* gas-phase abstraction from In(CH3)3 by atomic bromine to form In(CH2)(CH3)2 and HBr: CCSD(T)//ωB97X-D3(BJ) reaction enthalpy ΔHr (298 K) 52.0 kJ/mol
* protolytic elimination of CH4 from SiCl2(CH3)2 + HCl to form SiCl3CH3 in the gas phase: PBE0-D3(BJ)//ωB97X-D3(BJ) reaction enthalpy ΔHr (298 K) -84.1 kJ/mol